When a neutral missing Se atom (site 1 of 7) in W3TaSSe7 (Pm, no. 6) (relative to the pure elements, supercell of 24 atoms) is calculated with PET-OMAD-S (machine-learned potential) (remark: doubtful: it includes the strain energy of another functional's geometry), the defect formation energy is 3.41 eV. When the (010) GdO2 surface (C2/m, no. 12) (t_film = 5.8 Å) is calculated with HSE (remark: doubtful: it includes the strain energy of another functional's geometry), the surface energy σ is 1.28 J/m². We ran mTASK on a sheet of SnSSe (C2/m) (1 layer) and found that its E_vac − E_VBM is 6.52 eV. When SrBa3LiB3N6 (R-3m, no. 166) is calculated with r²SCAN (remark: doubtful: the cell and its end members may not have kept one structure), the mixing enthalpy with respect to Im-3m LiSr4B3N6 and Im-3m LiBa4B3N6 is 0.185 meV/atom. When the (110) surface of B2PAs (I-42d) (6.6 Å film) is calculated with PBEsol+D3(BJ), the computed band gap is 0.54 eV. We ran r2SCAN+D3(BJ) on AuSe6Br2 (P-1) (remark: doubtful: the average over energy may be far from the value at the Fermi level itself, and can even change the other way) and found that its DOS near E_F (about ±0.4 eV) is 0.290 states/eV per atom. We ran RS-DDH on Bi substituting for Ti in K2HTiF7 (P21/m) (1 in 4) (remark: doubtful) and found that its computed largest gap near E_F is 4.260 eV. We ran PET-OMAD-S (machine-learned potential) on HfRuPdGa (I-4m2) and found that its formation energy is -0.66 eV per atom.